Calculations on HfSeH2 in Pmn21 with DFT-r2SCAN yield a maximum first-shell H–neighbour separation r$_{max}$ of 2.167 Å.
With rVV10, we obtain for TlTeH in P$\bar{1}$ ((100) biaxial strain, ε = -0.8%) a maximum first-shell H–neighbour separation r$_{max}$ of 0.754 Å.
Calculations on CsHO in Cmc21 (-1.5% biaxial strain in the (001) plane) with DFT-r2SCAN yield a maximum first-shell H–neighbour separation r$_{max}$ of 0.971 Å and a lattice strain Δd/d$_0$ of the (001) planes of 1.630 %.
Calculations on CsRbH$_4$N$_2$ in Pm ((001) biaxial strain, ε = +3%) with DFT-r2SCAN yield a maximum first-shell H–neighbour separation r$_{max}$ of 1.025 Å and a lattice strain Δd/d$_0$ of the (001) planes of -1.889 %.